Computed values

Within LAK on r2SCAN geometries, an In atom (bonded to 5 O; 3.22 Å from the defect) at an O vacancy holding one H (charge -1; as H on metal; the missing O was bonded to 1 In, 2 Ga and 1 Zn; nearest metals Ga at 1.6 Å, Ga at 1.6 Å, Zn at 2.1 Å, In at 2.1 Å and In at 3.7 Å) in amorphous In-Ga-Zn oxide (In:Ga:Zn = 2:1:1) (remark: such values missed their lab check, which had only other elements; a learned potential made the glass; it may ionize in a larger cell; metals trap two of the electrons, and in HSE06 such forms are almost never as stable as charge +1) is found to have a ¹¹⁵In quadrupole coupling C_Q (eQV_zz/h) of -157 MHz.
Within r2SCAN meta-GGA, an In atom (bonded to 4 O; 3.23 Å from the defect) at an O vacancy (charge 0; the missing O was bonded to 3 In and 1 Zn; nearest metals In at 1.7 Å, Zn at 1.9 Å, In at 2.5 Å, In at 2.6 Å and In at 3.2 Å) in amorphous In-Ga-Zn oxide (In:Ga:Zn = 2:1:3) (remark: such values missed their lab check, which had only other elements; a learned potential made the glass; includes a lasting rearrangement of the glass) is found to have a ¹¹⁵In quadrupole coupling C_Q (eQV_zz/h) of -326 MHz and an asymmetry parameter η of the electric field gradient tensor of 0.68.
Within HSE06 on r2SCAN geometries, an In atom (bonded to 6 O; to 7 O without the defect; 2.96 Å from the defect) at interstitial H (charge +1; as a hydroxyl; nearest metals Ga at 2.4 Å, In at 2.5 Å, In at 2.8 Å, In at 2.9 Å and In at 3.0 Å) in amorphous In-Ga-Zn-O (In:Ga:Zn = 3:2:1) (remark: such values missed their lab check, which had only other elements; a learned potential made the glass) is found to have a ¹¹⁵In quadrupole coupling C_Q (eQV_zz/h) of -299 MHz.
An In atom (bonded to 6 O at 2.10 to 2.30 Å) in indium gallium oxide (amorphous, 2 In per 1 Ga) (quenched sample no. 8, free of defects) was studied in r2SCAN meta-GGA (remark: such values missed their lab check, which had only other elements; a learned potential made the glass), where its ¹¹⁵In quadrupole coupling C_Q (eQV_zz/h) equals 232 MHz and its asymmetry parameter η of the electric field gradient tensor equals 0.75.
An In atom (bonded to 6 O; 3.93 Å from the defect) (the higher in coupling of 2 such) at an O vacancy with one H 2.8 Å away (charge -1; as H on metal; the missing O was bonded to 2 In, 1 Ga and 1 Zn; the metals nearest to the vacant site are In at 1.5 Å, In at 2.1 Å, Zn at 2.2 Å, Ga at 2.2 Å and Ga at 3.4 Å) in amorphous In-Ga-Zn-O (In:Ga:Zn = 3:1:2) was studied in r2SCAN meta-GGA (remark: such values missed their lab check, which had only other elements; a learned potential made the glass; metals trap two of the electrons, and in HSE06 such forms are almost never as stable as charge +1), where its ¹¹⁵In quadrupole coupling C_Q (eQV_zz/h) equals 390 MHz and its asymmetry parameter η of the electric field gradient tensor equals 0.89.
An In atom (bonded to 6 O at 2.08 to 2.42 Å) in amorphous In-Ga-Zn-O (In:Ga:Zn = 1:3:2) (quenched sample no. 8, free of defects) was studied in HSE06 on r2SCAN geometries (remark: such values missed their lab check, which had only other elements; a learned potential made the glass), where its ¹¹⁵In quadrupole coupling C_Q (eQV_zz/h) equals -116 MHz.
An In atom (bonded to 5 O; 3.85 Å from the defect) at an O vacancy (charge +2; the missing O was bonded to 1 In and 2 Zn; nearest metals In at 2.2 Å, Zn at 2.3 Å, Zn at 2.5 Å, In at 3.2 Å and In at 3.7 Å) in indium zinc oxide (amorphous, 5 In per 1 Zn) was studied in LAK on r2SCAN geometries (remark: such values missed their lab check, which had only other elements; a learned potential made the glass), where its ¹¹⁵In quadrupole coupling C_Q (eQV_zz/h) equals 199 MHz.
Within LAK on r2SCAN geometries, an In atom (bonded to 6 O; 2.71 Å from the defect) at interstitial H (charge +1; as a hydroxyl; nearest metals In at 2.7 Å, In at 2.8 Å, Zn at 2.8 Å, In at 2.9 Å and In at 3.1 Å) in amorphous In-Zn oxide (In:Zn = 2:1) (remark: such values missed their lab check, which had only other elements; a learned potential made the glass) is found to have a ¹¹⁵In quadrupole coupling C_Q (eQV_zz/h) of -256 MHz.
Within LAK on r2SCAN geometries, an In atom (bonded to 6 O; 3.94 Å from the defect) at an O vacancy (charge 0; the missing O was bonded to 3 In; nearest metals In at 1.8 Å, In at 2.0 Å, In at 2.6 Å, In at 3.5 Å and In at 3.8 Å) in amorphous In2O3 (remark: such values missed their lab check, which had only other elements; a learned potential made the glass; the structure isn't a minimum in HSE06) is found to have a ¹¹⁵In quadrupole coupling C_Q (eQV_zz/h) of 167 MHz.
An In atom (bonded to 5 O; 2.86 Å from the defect) at interstitial H (charge +1; as a hydroxyl; nearest metals Ga at 2.2 Å, Ga at 2.4 Å, Ga at 2.5 Å, In at 2.9 Å and Ga at 3.3 Å) in indium gallium oxide (amorphous, 1 In per 2 Ga) was studied in r2SCAN meta-GGA (remark: such values missed their lab check, which had only other elements; a learned potential made the glass), where its ¹¹⁵In quadrupole coupling C_Q (eQV_zz/h) equals 132 MHz and its asymmetry parameter η of the electric field gradient tensor equals 0.77.
Within HSE06 on r2SCAN geometries, an In atom (bonded to 6 O at 2.10 to 2.42 Å) in indium gallium oxide (amorphous, 3 In per 1 Ga) (quenched sample no. 7, free of defects) (remark: such values missed their lab check, which had only other elements; a learned potential made the glass; the sign means little, as η is near 1) is found to have a ¹¹⁵In quadrupole coupling C_Q (eQV_zz/h) of -235 MHz.
An In atom (with a share of the trapped electrons; neighbours O at 2.14, 2.27, 2.34 and 2.42 Å; nearest metal Zn at 2.84 Å; 1.57 Å from the defect) at an O vacancy with one H 2.5 Å away (charge -1; as H on metal; the missing O was bonded to 2 In and 2 Zn; the metals nearest to the vacant site are In at 1.6 Å, In at 1.9 Å, In at 2.5 Å, Zn at 2.5 Å and Zn at 2.8 Å) in amorphous In-Ga-Zn-O (In:Ga:Zn = 5:1:6) was studied in r2SCAN meta-GGA (remark: such values missed their lab check, which had only other elements; a learned potential made the glass; it may ionize in a larger cell; metals trap two of the electrons, and in HSE06 such forms are almost never as stable as charge +1; includes a lasting rearrangement of the glass), where its ¹¹⁵In quadrupole coupling C_Q (eQV_zz/h) equals -218 MHz and its asymmetry parameter η of the electric field gradient tensor equals 0.72.